DFT results

* YIr2Ge2 (space group P4/nmm): optB86b-vdW (remark: doubtful: it includes the strain energy of another functional's geometry) formation energy -0.8 eV per atom
* W3VS6Se2 (space group P3m1): r2SCAN+D3(BJ)-ATM atomic volume 19 Å³ per atom
* NiPt (space group No. 59), uniaxially strained by +2% along [001], zero transverse strain: PBEsol average nearest-neighbour interatomic distance 2.548 Å, shortest Pt nearest-neighbour distance 2.548 Å, largest Pt–ligand distance in the first coordination shell 2.808 Å
* tetragonal zircon VBiO4 (space group No. 141): PET-MAD-S 1.6 (machine-learned potential) Voigt–Reuss–Hill shear modulus 36.68 GPa, Hill-averaged Young's modulus 99.41 GPa, elastic stiffness c11 194.4 GPa, elastic stiffness c12 45.26 GPa, elastic stiffness c13 77.37 GPa, elastic stiffness c33 264.1 GPa
* Zr2UO6 (space group No. 12): PBEsol formation energy -3.4 eV per atom
* Ta2WSi2C5 (space group No. 160): optB88-vdW (remark: doubtful: it includes the strain energy of another functional's geometry) formation energy 0.1 eV per atom
* Sr2Mn4Si3Ge (space group Amm2): PBEsol atomic volume 17 Å³ per atom
* CuGa2PS2 (space group I-4m2), +4.5% uniaxial strain along [001]: LDA mh* (harmonic average over directions) 0.227 mₑ, total energy per atom referenced to zero strain 9.706 meV atom⁻¹, σ (uniaxial, tension positive) 3.845 GPa